[r²SCAN] Pt2TcO6 (space group #162): E(lowest collinear) − E(spin spiral) = 0.2 meV per magnetic atom